Simulation summary

## MgPd5Zn2 (I4/mmm, tetragonal), (100) facet, 6.1 Å thick film
r²SCAN results
work function: 4.64 eV

## Se4Ta3 (P63/m, hexagonal), (11-20) facet, 10.0 Å thick film
r²SCAN results
work function: 4.50 eV

## Ti2Mo3Si3 (Ibam), (100) surface, 9.6 Å film
r²SCAN results
work function: 3.95 eV

## LaAg3Sb2 (P-3m1), (10-10) surface, 12.0 Å film
r²SCAN results
remark: doubtful
work function: 4.22 eV

## Au2GaTe3 (Cc, monoclinic), (010) facet, 13.1 Å thick film
GGA-PBEsol results
work function: 4.91 eV

## Au8Mg2Pd (C2/m, monoclinic), (001) facet, 6.2 Å thick film
HSE results
work function: 4.69 eV

## CuSc3 (Pnma, orthorhombic), (010) facet, 4.3 Å thick film
GGA-PBEsol results
work function: 3.07 eV

## PtY5Zn4 (P4/mmm, tetragonal), (101) facet, 6.9 Å thick film
r²SCAN results
work function: 3.42 eV

## Ag3Cu2 (P4/nmm), (101) surface, 11.2 Å film
GGA-PBEsol results
work function: 4.41 eV

## Ca3GaIn2Mg3, film with its surfaces parallel to the (10-10) planes, thickness ≈ 14 Å, indices referred to the ordered cell
r²SCAN results
work function: 3.22 eV

## Ca2Ir2Ni (Immm, orthorhombic), (100) facet, 6.5 Å thick film
r²SCAN results
work function: 3.49 eV

## S5SeSn2V (Cm, monoclinic), ultrathin sheet, 2-layer
rVV10 results
remark: doubtful
work function: 6.10 eV

## AlNbNi2 (P4/mmm, tetragonal), (110) facet, 17.6 Å thick film
HISS results
work function: 4.39 eV

## AlB2-type YB2 (P6/mmm), (10-11) surface, 15.9 Å film
HSE12 results
work function: 3.22 eV

## GeRhY (Pnma, orthorhombic), (110) facet, 9.1 Å thick film
HSE results
work function: 3.55 eV

## Mo2RuCu (P4mm), (110) surface, 6.7 Å film
HSE results
work function: 5.04 eV

## NiCu4, (110) film, about 8 Å thick ({210} on the underlying cubic axes)
r²SCAN results
work function: 4.45 eV

## NSiZr3 (Cmcm, orthorhombic), (100) facet, 5.1 Å thick film
GGA-PBEsol results
work function: 3.36 eV

## Cu2RuTa (I4/mmm, tetragonal), (100) facet, 3.6 Å thick film
N12 results
work function: 3.94 eV

## Co6Si6Ta (P6/mmm, hexagonal), (10-11) facet, 3.6 Å thick film
r²SCAN results
work function: 4.90 eV

## LaPd2Sc (P4/mmm, tetragonal), (110) facet, 7.2 Å thick film
r²SCAN results
work function: 3.00 eV

## Mo2TaW, film with its surfaces parallel to the (010) planes, approximately 9 Å thick, indexed in the ordered unit cell, with Ru on the outermost Mo sites
HSE results
work function: 4.65 eV

## La3IrNi2Zn3, (10-10) film, about 12 Å thick (on the ordered crystal's own axes)
HSE12 results
work function: 2.57 eV

## PdTeI (P42/mmc), (001) surface, 8.4 Å film
LDA results
work function: 4.96 eV

## Ni3Ta2 (P4/nmm, tetragonal), (110) facet, 4.4 Å thick film
optPBE-vdW results
work function: 4.67 eV

## N4TaW3 (P-6m2, hexagonal), (11-20) facet, 5.7 Å thick film
r²SCAN results
work function: 4.61 eV

## Co2PdNi6 (C2/m), (001) surface, 21.3 Å film
GGA-PBEsol results
work function: 4.64 eV

## AlSe2Y3 (Immm, orthorhombic), (001) facet, 19.0 Å thick film
BLYP results
work function: 2.64 eV

## FePt4Zn (P4/mmm), (101) surface, 10.6 Å film
r²SCAN results
work function: 4.85 eV

## Al4CoCu2 (C2/m, monoclinic), (001) facet, 8.0 Å thick film
LDA results
work function: 4.03 eV

## Co2PdNi2, (10-11) film, about 9 Å thick (on the ordered crystal's own axes), with Cu for the outermost Pd
AM05 results
work function: 4.28 eV

## Al2CaPt (R3m, rhombohedral), (11-20) facet, 4.3 Å thick film
r²SCAN results
work function: 2.84 eV